- bare TiN(100) slab, dicarbonyl(cyclopentadienyl)(ethyl)ruthenium adsorbed on a full inhibitor layer of aniline (bound by aniline → C6H6N* + ½ H2; 4.5 per nm²), 1.78 nm² supercell: optB88-vdW//r²SCAN+rVV10 (remark: not checked against measurements) adsorption energy for molecular (undissociated) adsorption, negative if favourable -0.61 eV